Calculated properties

DD-RSH-CAM run on ordered AlSb0.125As0.875 [F-43m], Pd(Al) defect, ordered alloy, 16e Wyckoff site, mixed As3Sb1 coordination shell, average bond length 2.49 Å finished: most positive stable charge = 1 e
DD-RSH-CAM run on ordered inverse spinel dizinc stannate [P4_122], F(i) defect (remark: a lower state may be missing; the carriers may be the host's own; a charge may not be stable; the guest may have taken a host atom's site; this method missed its lab check) finished: most positive stable charge = 3 e
r2SCAN with HSE06 band edges run on monoclinic zirconium(IV) oxide [P2_1/c], Cu(Zr) defect (remark: a further charge may be stable; this method missed its lab check) finished: most positive stable charge = 2 e
DD-RSH-CAM run on ordered Mg0.25Zn0.75Se [P-43m], Sb(Se) defect, alloy with an ordered atomic arrangement (remark: a further charge may be stable; this method missed its lab check) finished: most positive stable charge = 4 e, minimum stable charge state = -1 e
HSE run on Cu2O [Pn-3m], C on Cu's site (remark: a charge may not be stable; a further charge may be stable) finished: most positive stable charge = 2 e
HSE run on MgZnSe2 [P-4m2], Ti on Mg's site, an ordered alloy (remark: this method missed its lab check) finished: most positive stable charge = 2 e, minimum stable charge state = 0.00 e
HSE run on cadmium(II) telluride, As(Cd) defect (remark: a lower state may be missing; a further charge may be stable) finished: most positive stable charge = 1 e
HSE run on boron nitride [F-43m], Au(B) defect finished: most positive stable charge = 1 e, minimum stable charge state = -2 e
HSE run on trigonal tellurium, Bi(Te) defect (remark: this method missed its lab check) finished: most positive stable charge = 0.00 e, minimum stable charge state = -1 e
r2SCAN with HSE06 band edges run on ordered Ga0.875Al0.125As [F-43m], I(As) defect, ordered alloy, 16e Wyckoff site, mixed Al1Ga3 coordination shell, average bond length 2.45 Å (remark: a further charge may be stable) finished: most positive stable charge = 2 e, minimum stable charge state = 0.00 e
r2SCAN+rVV10 with HSE06 band edges run on ordered GeSe0.75S0.25 [P-1], Li(Ge) defect, ordered alloy, Wyckoff position 2i with 1 S and 2 Se neighbors at an average distance of 2.53 Å (remark: this method missed its lab check) finished: most positive stable charge = 0.00 e, minimum stable charge state = -1 e
r2SCAN with HSE06 band edges run on ordered Hf0.5Zr0.5O2 [P2_1], Fe(i) defect, alloy with an ordered atomic arrangement (remark: a lower state may be missing; the carriers may be the host's own; a charge may not be stable) finished: most positive stable charge = 5 e
HSE run on ordered AlSb0.75As0.25 [P-43m], S(Sb) defect, alloy with an ordered atomic arrangement (remark: this method missed its lab check) finished: most positive stable charge = 1 e, minimum stable charge state = 0.00 e
r2SCAN with HSE06 band edges run on ordered In0.25Al0.75As [P-43m], Zn(In) defect, alloy with an ordered atomic arrangement (remark: this method missed its lab check) finished: most positive stable charge = 0.00 e, minimum stable charge state = -1 e
DD-RSH-CAM run on rock-salt PbSe [Fm-3m], B on Pb's site (remark: this method missed its lab check) finished: most positive stable charge = 1 e, minimum stable charge state = 0.00 e
r2SCAN with HSE06 band edges run on cubic boron monoarsenide [F-43m], Ag(i) defect (remark: a lower state may be missing) finished: most positive stable charge = 1 e, minimum stable charge state = 0.00 e
DD-RSH-CAM run on indium monoantimonide, Pb(In) defect (remark: this method missed its lab check) finished: most positive stable charge = 1 e, minimum stable charge state = 0.00 e
HSE run on ordered Ga0.5Al0.5Sb [P-4m2], H(i) defect, alloy with an ordered atomic arrangement (remark: a lower state may be missing) finished: most positive stable charge = 1 e, minimum stable charge state = -1 e
r2SCAN with HSE06 band edges run on α-gallium sesquioxide [R-3c], Pt(i) defect (remark: a lower state may be missing; the guest may have taken a host atom's site) finished: most positive stable charge = 4 e
HSE run on an adatom of Zr on free-standing monolayer 2H-MoTe2 finished: stable charge state, max. = 2 e, lowest stable charge state = -1 e
r2SCAN with HSE06 band edges run on Ga3AlP4 [P-43m], Ag on Al's site, an ordered alloy (remark: a charge may not be stable) finished: most positive stable charge = 1 e
HSE run on ordered Ga0.25Al0.75P [P-43m], Sr(Ga) defect, alloy with an ordered atomic arrangement (remark: not checked against measurements) finished: most positive stable charge = 1 e, minimum stable charge state = -1 e
r2SCAN+rVV10 with HSE06 band edges run on ordered InAs0.25P0.75 [P-43m], Mn(i) defect, alloy with an ordered atomic arrangement (remark: a lower state may be missing; a further charge may be stable) finished: most positive stable charge = 2 e, minimum stable charge state = 1 e
DD-RSH-CAM run on cubic scandium sesquioxide, Si(O) defect finished: most positive stable charge = 6 e, minimum stable charge state = -2 e